a freestanding (001)-oriented HfO2 thin film 6 cation layers thick, cut from the ferroelectric orthorhombic Pca2_1 phase (polar axis c, 1×2 cell, with 1 × (F⁻ added on the positive face and O replaced by F on the negative face) per 52 Å² cell) was studied in r²SCAN on r²SCAN+rVV10 geometries (remark: not checked against measurements; includes the effect of the field from its faces' net charge), where its excess energy per surface area (mean of both faces, relative to the crystal and free HF and H2O at 0 K) equals 1.576 J/m² and its energy relative to the bulk monoclinic (P21/c) phase and free HF and H2O at 0 K equals 491.2 meV per cation.

a vacuum-separated Hf0.5Zr0.5O2 (100) slab containing 4 cation planes and constructed from the tetragonal structure (space group P42/nmc) (indexed on a 3.6 × 3.6 × 5.2 Å cell, Hf and Zr in alternate planes, bare) was studied in r²SCAN on r²SCAN+rVV10 geometries (remark: not checked against measurements; the film left that phase as it relaxed, and what it became depends on the search), where its excess energy per surface area (mean of both faces, relative to the crystal) equals 1.231 J/m², its energy relative to the bulk monoclinic (P21/c) phase equals 826.1 meV per cation and its magnitude of the difference between its faces' vacuum levels equals 0.00 eV.

Within r²SCAN on r²SCAN+rVV10 geometries, a freestanding (001)-oriented ZrO2 thin film 2 cation layers thick, cut from the ferroelectric orthorhombic Pca2_1 phase (polar axis c, with 2 × (O replaced by 2 F) on each face per 27 Å² cell, faces named by its polarization as cut) (remark: not checked against measurements; the film left that phase as it relaxed, and what it became depends on the search) is found to have an excess energy per surface area (mean of both faces, relative to the crystal and free HF and H2O at 0 K) of -1.571 J/m², an energy relative to the bulk monoclinic (P21/c) phase and free HF and H2O at 0 K of -1258.7 meV per cation and a vacuum level at the polarization's positive face minus that at its negative face of 0.00 eV.